Computed values

Crystal  Case  Method  Remark  Core-level O 1s binding-energy shift (relative to its element's mean in the defect-free film) [eV]
InGaZnO4 (amorphous)  O atom (neighbours Ga at 1.81 Å (which has 4 O), Zn at 1.97 Å (5 O), In at 2.10 Å (5 O); 3.6 Å from the defect) at interstitial H (charge -1; as H on metal; nearest metals Ga at 1.6 Å, Zn at 1.7 Å, In at 2.9 Å, Zn at 3.0 Å and Zn at 3.5 Å)  r2SCAN ΔSCF  not checked against measurements; a learned potential made the glass; usually not the lowest form at this charge; includes a lasting rearrangement of the glass; without the cell's charged background, about 0.2 eV higher per unit of positive charge  -0.17